Formula; Space group; Case; Method; Result
ZrNiSb; Pnma; -; r2SCAN meta-GGA; V/N 17.8 Å³/atom
ScPd₃B; Pm3̄m; (1 0 0)-oriented surface; r2SCAN+rVV10; surface formation energy 1.41 J m⁻²
Cs₄PdPtC₄; P3̄m1; (112̄0)-oriented surface; r2SCAN+rVV10; surface formation energy 0.43 J m⁻²
CsNi₄S₄; R3̄m; (0001)-oriented surface, treated as non-magnetic; DFT (PBE); surface formation energy 0.18 J m⁻²
Al₂WO₆; P3̄1m; (0001)-oriented surface; band alignment in G0W0 (on r2SCAN's bands); "G0W0 ionization potential 9.88 eV; one-shot GW electron affinity at the most stable facet 5.73 eV"
hBN with C on B(1,0) B(1,1) N(0,0) N(1,-1) and O on N(-1,-1) and Be on B(-1,-1) at (−1, −1)% strain; -; -; r2SCAN Berry phase and orbital centroids; change in permanent dipole moment Δμ 7.19 D
cubic double perovskite Sr₂AlNbO₆; -; neutral vacancy on the O sublattice, under oxygen-rich conditions; r2SCAN meta-GGA; energy of formation 6.89 eV
LiNb₃O₃; Pm3̄m; face: (1 0 0); r2SCAN meta-GGA; "minimum surface energy among terminations of the (100) plane 0.34 J m⁻²; work function of the most stable (100) termination 2.24 eV"